Calculated properties

## tetragonal Fr<sub>2</sub>ZnF<sub>4</sub> [I4/mmm], substitutional O impurity at the F site (O<sub>F</sub>) (next to 1 Zn), 1 in 20
GAM results
net μ<sub>spin</sub> per cell: 1 μ_B
largest atomic spin magnetic moment: 0.753 μ_B

## monoclinic Zr<sub>2</sub>Ti<sub>3</sub>RuN<sub>6</sub> [C2/m], (010) face, 13.8 Å film
vdW-DF-C09 results
electron work function: 2.89 eV

## tetragonal Hf<sub>2</sub>Ni<sub>2</sub>GaSb [I-42d]
r2SCAN meta-GGA results
m<sub>h</sub>* (harmonic average over directions): 0.533 m0

## Hf2N [P-3m1], (11-20) surface, 14.4 Å film
r2SCAN meta-GGA results
mean nearest-neighbour (NN) spacing: 2.195 angstrom
vertical distance between the film's topmost and bottommost nuclei: 12.81 angstrom
minimum interatomic distance: 2.066 angstrom

## rhombohedral Hf<sub>3</sub>Zr<sub>4</sub>TaN<sub>8</sub> [R-3m], substitutional Ti impurity at the Zr site (Ti<sub>Zr</sub>) (site 1 of 2), 1 in 8
r2SCAN+SOC results
density of states within about 0.4 eV of the Fermi energy: 0.336 states/eV per atom

## orthorhombic SrAg<sub>5</sub>Se<sub>4</sub> [Immm]
PET-OMat-S (machine-learned potential) results
remark: without LO-TO splitting
highest phonon wavenumber at q = 0 (without LO–TO splitting): 164 1/cm

## tetragonal MnCo<sub>5</sub>Zn<sub>2</sub> [I4/mmm], (100) face, 6.0 Å film
r2SCAN meta-GGA results
density of states within about 0.2 eV of the Fermi energy: 0.687 states/eV per atom
spin polarization around the Fermi energy: -47.12 %
largest atomic spin magnetic moment: 3.659 μ_B

## monoclinic HfSn<sub>3</sub>S<sub>6</sub>Se<sub>2</sub> [Pm]
HISS results
calculated maximum bandgap in the neighbourhood of the Fermi energy: 0.740 eV
calculated E<sub>gap</sub> (HOMO-LUMO): 0.740 eV